Within RPBE on r2SCAN geometries, a recoiling Si atom in SiC (P63mc) (4H polytype, on one of the polytype's inequivalent sites, bonded to 4 C, 192-atom cell at 0 K, kicked about 3° off [11-20], 37° from pointing at a bonded neighbour, on a line that passes 0.2 Å from the Si atom 3.1 Å ahead, one trajectory after a recoil of 56.3 eV) (remark: not checked against measurements) is found to have a potential energy over the perfect crystal's (at the trajectory's highest frame) of 42.36 eV.
interstitial Rh in low-density vitreous SiO2 (charge +1, mean over cells) was studied in DFT-r2SCAN (remark: the glass is a bond-switching model), where its Bader charge of Rh (at the start of migration) equals 0.72 e, its net spin moment (at the start of migration) equals 2 μB, its distance from Rh to its nearest atom (at the start of migration) equals 2.33 Å and its strain energy of the glass (at the start of migration) equals 0.43 eV.
Within PBEsol on HSE06 geometries, interstitial H (charge -1; 3.0 Å into the amorphous Hf0.5Zr0.5O2 from the interface; nearest its centre are H at 0.0 Å, Zr at 2.0 Å and Zr at 2.1 Å) in a stack of amorphous SiO2 with an amorphous Hf0.5Zr0.5O2 overlayer (remark: atoms' shifts narrowly missed their lab check; one small model of the interface) is found to have an initial-state O 1s binding-energy shift caused by the defect (one atom 2.7 Å from the defect's centre) of -0.05 eV, an initial-state O 1s binding-energy shift caused by the defect (one atom 2.8 Å from the defect's centre) of -0.13 eV, an initial-state O 1s binding-energy shift caused by the defect (one atom 3.1 Å from the defect's centre) of -0.20 eV, an initial-state O 1s binding-energy shift caused by the defect (mean over 3 atoms 3.5 Å from the defect's centre) of -0.14 eV, an initial-state Zr 3d binding-energy shift caused by the defect (one atom 3.6 Å from the defect's centre) of -0.14 eV and an initial-state O 1s binding-energy shift caused by the defect (one atom 3.7 Å from the defect's centre) of -0.26 eV.
a 4-atom Al cluster on hydroxylated monoclinic HfO2(-111), with 2.3 terminal OH and 2.3 bridging OH per nm² (lowest form found, unreacted with the surface) was studied in HSE06+D3(BJ)//r2SCAN+rVV10 (remark: the same calculation in r2SCAN+rVV10 missed its lab check; rests on an intact structure that is metastable against reacting with the surface), where its energy to split into adsorbed clusters of 2 and 2 atoms equals 1.47 eV.
Within PBEsol ΔSCF on r2SCAN+rVV10 geometries, a surface Ga atom (bonded to 3 N, and to F of the adsorbate; 0.1 Å above the adsorbate-free surface's top heavy atom) beside reacted NF3 (split into N2 (with N from the slab, on Ga) and 3 × F (on Ga)) on clean GaN(10-10) surface (coverage 1.01 per nm²) (remark: its lab check passed, but had no case like this; other products may be lower) is found to have a core-level Ga 2p3/2 binding-energy shift (relative to the substrate's own line) of -0.25 eV.
Within r2SCAN on HSE06 geometries, the vacancy-Sc pair (Vac(O)–Sc(Hf)) in HfZrO4 (hafnium zirconate) (Pc) (polar orthorhombic phase, Hf and Zr in alternate (001) planes, charge 0, spin 1/2, on the O site with 2 Hf and 1 Zr at a mean 2.11 Å, about C1 symmetry, nucleus: Zr with 6 O at 2.02 to 2.22 Å, with the most spin) is found to have a quadrupole coupling eQVzz/h of ⁹¹Zr of -60.2 MHz and a net spin on the atom (in its Voronoi cell) of 0.244 electrons.
Within DFT-HSE06, Pt3Ge2 (Cmcm) (remark: not checked against measurements; the lattice has imaginary phonons at 295 K in one or more functionals) is found to have a product ρλ of resistivity and mean free path (constant mean free path, along a) of 9.08 ×10⁻¹⁶ Ω m², a product ρλ of resistivity and mean free path (constant mean free path, along b) of 16.4 ×10⁻¹⁶ Ω m², a product ρλ of resistivity and mean free path (constant mean free path, along c) of 16.7 ×10⁻¹⁶ Ω m² and a product ρλ of resistivity and mean free path (constant mean free path, averaged over directions) of 13.0 ×10⁻¹⁶ Ω m².
Within r2SCAN-D4//ωB97X-D3(BJ), the gas-phase ligand exchange RhH(CO)4 + SiH3N(CH3)2 → Rh(N(CH3)2)(CO)4 + SiH4 (remark: not checked against measurements) is found to have a reaction enthalpy at 298 K of 134.9 kJ/mol.
Within DFT-PBEsol, Mo_4 on clean monoclinic WO3(001) (unreacted with the surface) (remark: the same calculation in r2SCAN+rVV10 missed its lab check; an atom lies within the surface; may include a change of the surface itself; the two forms lie at unlike depths, so it's no preference of shape) is found to have an energy of the heaped or upright form less the flat-lying form of 0.76 eV.
La on Zr's site next to a vacancy of O in ZrSiO4 (I41/amd) (in its lowest form at each charge) was studied in DFT-r2SCAN (remark: one charge would lose its carrier to a band; not checked against measurements), where its transition level above valence band (-1/-2) equals 5.35 eV, its pressure coefficient of the transition level's height above the valence band (-1/-2) equals 17 meV/GPa and its pressure coefficient of the transition level's depth below the conduction band (-1/-2) equals 11 meV/GPa.
Within HSE06 on r2SCAN geometries, an In atom (bonded to 5 O; 3.43 Å from the defect) at interstitial H (charge +1; as a hydroxyl; nearest metals Zn at 2.5 Å, Zn at 2.5 Å, In at 2.7 Å, In at 3.0 Å and In at 3.0 Å) in amorphous oxide of In and Zn in the atomic ratio 1:1 (remark: such values missed their lab check, which had only other elements; a learned potential made the glass) is found to have a quadrupole coupling C_Q of ¹¹⁵In of -132 MHz.
Mg_1 on clean GaAs(110) was studied in HSE06+D3(BJ)//r2SCAN+rVV10 (remark: the same calculation in r2SCAN+rVV10 missed its lab check on metal adatoms), where its adsorption energy from the free atom (negative if bound) equals -1.605 eV.
An O atom (bonded to 4 In; 2.91 Å from the defect) at an O vacancy (charge +2; the missing O was bonded to 3 In; nearest metals In at 2.0 Å, In at 2.3 Å, Zn at 3.3 Å, In at 3.3 Å and In at 3.6 Å) in amorphous In-Zn oxide (In:Zn = 2:1) was studied in DFT-r2SCAN (remark: such values missed their lab check; a learned potential made the glass; the structure isn't a minimum in HSE06; includes a lasting rearrangement of the glass), where its quadrupole coupling C_Q of ¹⁷O equals 2.26 MHz and its field-gradient asymmetry η equals 0.48.
N-site S in AlN (aluminium nitride) (charge 0, spin 1/2, about Cs symmetry, nucleus: Al with 4 N at 1.86 to 1.90 Å, 4.99 Å from the atom with the most spin, mean of 2 alike) was studied in r2SCAN on HSE06 geometries, where its net spin on the atom (in its Voronoi cell) equals 0.011 electrons.
Hf on Si's site near the interface of Hf0.5Zr0.5O2/SiO2 on Si(001) (1.5 Å into the amorphous SiO2 from interface 2, the first interface of SiO2 with Hf0.5Zr0.5O2, at a site bonded to 4 O) was studied in DFT-r2SCAN (remark: one site in one model; shallow levels aren't counted), where its stable charge across the gap of Si equals 0.00 e.
the aqueous cleavage of the Zn-Se bond of Zn(OH)(H2O)2-SeH (a cluster model of ZnSe) by water (3 further explicit waters, in pure water, hydrolysis) was studied in B3LYP-D4/C-PCM (remark: this method missed its lab check; the metal has fewer neighbors than in many solids, so may react far more easily than its film; the metal may hold too few waters; ωB97M-V's barriers on metals are below measured ones), where its Gibbs energy rise at 25 °C (between the two points that set ωB97M-V's barrier) equals 56.8 kJ/mol.
Within ωB97M-V/SMD//B3LYP-D4, HF-induced Ge–N bond rupture in the oxidized germanium nitride surface model GeF3-NH2 under aqueous conditions (3 further explicit waters, etchant at 1 mol/L, associative path) (remark: this method missed its lab check) is found to have a Gibbs energy of the fourth transition state relative to the separated reactants (Ge-N breaks and 3 H transfers, 25 °C) of -7.6 kJ/mol and a Gibbs energy of the product complex relative to the separated reactants (25 °C) of -99.2 kJ/mol.
Si-N cleavage by F⁻(aq) + NH4⁺(aq) in Si(NHSiH3)2(NH2)-NHSiH3 (SiN cluster model) (3 further explicit waters, etchant at 1 mol/L, its parts already together, associative path) was studied in B3LYP-D4/C-PCM (remark: this method missed its lab check; probably overstates the barrier, as another protonated group would leave first; ωB97M-V's Si-N barriers are far below those from measured etch rates), where its Gibbs energy rise at 25 °C (between the two points that set ωB97M-V's barrier) equals 51.0 kJ/mol.
One impact of a neutral 25 eV Ne atom on NH2- and NH-terminated a-Si3N4 (rearranged structure) (incident along the normal, on a line that passes 1.12 Å from N 4.2 Å below the top and 0.41 Å from Si 5.2 Å below the top, slab at 0 K) was studied in r2SCAN molecular dynamics (remark: not checked against measurements; one trajectory, not a mean; a learned potential made the glass), where its kinetic energy of the reflected Ne equals 4.02 eV, its share of its energy that the reflected Ne keeps equals 16.1 %, its exit angle of the reflected Ne (from the normal) equals 40 degrees and its scattering angle of the reflected Ne (from its incident direction) equals 140 degrees.
Within HSE06 on r2SCAN geometries, an O atom (neighbours Ga at 1.92 Å (which has 4 O), Ga at 2.00 Å (4 O), Ga at 2.01 Å (5 O), Ga at 2.34 Å (5 O); 2.07 Å from the defect) at an O vacancy (charge +2; the missing O was bonded to 3 Ga; nearest metals Ga at 1.7 Å, Ga at 2.1 Å, Ga at 2.8 Å, Ga at 3.1 Å and Ga at 3.6 Å) in am-Ga2O3 (remark: such values missed their lab check; a learned potential made the glass; includes a lasting rearrangement of the glass) is found to have a quadrupole coupling C_Q of ¹⁷O of -4.28 MHz and a field-gradient asymmetry η of 0.83.
a shorted capacitor of tetragonal (P4mm) BaTiO3 (001) on SrO-ended SrRuO3(001) and under Au(001) (17 cation planes thick, ending in TiO2, cubic perovskite SrRuO3 and fcc Au strained to fit the film, abrupt single-domain model, polarized away from the top interface, reached by spontaneous reversal from the opposite polarity, planes counted from the interface that the polarization points away from) was studied in r2SCAN+rVV10 (remark: not checked against measurements), where its out-of-plane polar cation-anion offset in cation plane 13 equals 0.14 Å, its out-of-plane polar cation-anion offset in cation plane 14 equals 0.12 Å, its out-of-plane polar cation-anion offset in cation plane 15 equals 0.14 Å, its out-of-plane polar cation-anion offset in cation plane 16 equals 0.13 Å and its out-of-plane polar cation-anion offset in cation plane 17 equals 0.10 Å.
A C atom (in a molecule with no bond to the surface; bonded to 3 H and C; one of 2 alike) of intact adsorbed acetone on Si(100)-(2×1) with one OH and one H coadsorbed on each dimer in a non-alternating arrangement along the row (coverage 0.85 per nm²) was studied in HSE06 ΔSCF on r2SCAN+rVV10 geometries (remark: the surface is metastable, as it has a lower form; at best metastable, as a reacted form is lower), where its core-level C 1s binding energy (from the vacuum level of the adsorbate-free surface, calibrated to one measured line) equals 290.88 eV.
Within HSE06-D3(BJ)//r2SCAN+rVV10, the reaction O-SiH(NMe2)(OH)* + H2O → O-SiH(OH)2* + HNMe2 (co-reactant's ligand exchange; following O-H* + SiH(NMe2)3 → O-SiH(NMe2)2* + HNMe2 and then O-SiH(NMe2)2* + H2O → O-SiH(NMe2)(OH)* + HNMe2; the grafted Si is bonded to one O of the surface) on α-cristobalite SiO2(101) surface with 4.9 single silanol groups/nm² (1.63 nm² cell) (remark: r2SCAN+rVV10 missed its lab check on barriers; a higher saddle may lie on the way; the path ends above the lowest product, and the step's own rise may be far lower) is found to have an overall barrier (largest rise from any state to a later one, desorption included) of 0.92 eV.
the reaction Hf(MeCp)2(NH2)* → Hf(MeCp)2* + NH2* on Hf/N-terminated HfN(100) was studied in rev-vdW-DF2 (remark: this method missed its lab check), where its activation barrier from the adsorbed reactant equals 1.02 eV.
The H-Se pair (H(i)–Se(S)) in molybdenite (moly disulfide) (P6_3/mmc) (2H polytype, at the measured lattice, charge -1) was studied in DFT-r2SCAN (remark: such values missed their lab check, which had only other elements), where its initial-state Mo 3d binding-energy shift from the perfect crystal (mean over 2 atoms 4.1 Å from the defect's centre) equals -0.41 eV, its initial-state S 2p binding-energy shift from the perfect crystal (mean over 2 atoms 4.4 Å from the defect's centre) equals -0.10 eV, its initial-state Mo 3d binding-energy shift from the perfect crystal (one atom 4.9 Å from the defect's centre) equals -0.32 eV, its initial-state S 2p binding-energy shift from the perfect crystal (one atom 5.6 Å from the defect's centre) equals -0.38 eV, its initial-state Mo 3d binding-energy shift from the perfect crystal (one atom 5.7 Å from the defect's centre) equals -0.90 eV and its initial-state S 2p binding-energy shift from the perfect crystal (mean over 2 atoms 5.8 Å from the defect's centre) equals -0.39 eV.
The B primary knock-on atom (PKA) in BN (boron nitride) (F-43m) (bonded to 4 N, 184-atom cell at 0 K, kicked along [-1 -0.72 0.65], 11° from pointing at a bonded neighbour, on a line that passes 0.3 Å from the N atom 1.5 Å ahead, one trajectory after a recoil of 35.7 eV) was studied in DFT-r2SCAN (remark: not checked against measurements), where its energy stored in the relaxed damage equals 14.59 eV.
Within DFT-r2SCAN, diffusion of the pair of substitutional Mn and a vacancy on Ti sites along the (131) twin boundary in C54 TiSi2 (with a the shortest axis and c the longest) (remark: not checked against measurements) is found to have a segregation energy from the same defect in bulk TiSi2 (negative if bound) of -1.28 eV.
Within RPBE//rev-vdW-DF2, dissociation of H from adsorbed AlH2(N(CH3)2), leaving AlH(N(CH3)2)* with H* also adsorbed, on the Al-terminated (100) facet of NiAl is found to have an activation barrier from the adsorbed reactant of 0.37 eV and an energy of the transition state relative to the gas-phase reactant of -1.68 eV.
Within RPBE on rescaled r2SCAN geometries, a free-standing 0.72 nm thick (10-10) film of Re (P63/mmc) (6 atomic layers, both faces Re-terminated and cut 0.80 Å above the next layer, 300 K, current along [0001]) (remark: not checked against measurements) is found to have a ballistic conductance per width (Fermi level shifted by -0.2 eV) of 12.1 G₀/nm, a ballistic conductance per width (Fermi level shifted by -0.1 eV) of 10.9 G₀/nm, a ballistic conductance per width (Fermi level shifted by +0.1 eV) of 8.51 G₀/nm and a ballistic conductance per width (Fermi level shifted by +0.2 eV) of 7.92 G₀/nm.
Within LAK on r2SCAN geometries, a Ga atom (bonded to 4 O at 1.81 to 1.89 Å) in amorphous In-Ga-Zn-O (In:Ga:Zn = 1:2:1) (defect-free, quenched sample 6) (remark: such values missed their lab check; a learned potential made the glass) is found to have a quadrupole coupling C_Q of ⁷¹Ga of 14.3 MHz.
Within DFT-HSE06, P on Ge's site next to a vacancy of Si in zinc-blende SiGe (F-43m) (an ordered alloy, net spin 2 μB at charge -1 and 1 μB at charge -2) (remark: the spin is unsure; from an extrapolated curve; such barriers missed their lab check, and real ones can be far lower) is found to have a classical capture barrier from the configuration-coordinate curves (electron capture at charge -1) of 0.01 eV and a classical capture barrier from the configuration-coordinate curves (hole capture at charge -2) of 1.24 eV.
Within HSE06 on r2SCAN geometries, S-doped AlAs (F-43m, 3.4×10²⁰ cm⁻³, 1.56% of As sites substituted) (periodic array of neutral dopants, at the undoped r2SCAN lattice, no spin-orbit coupling) (remark: this method missed its lab check) is found to have a computed change in the band gap on doping (between the host-like band edges) of -0.024 eV.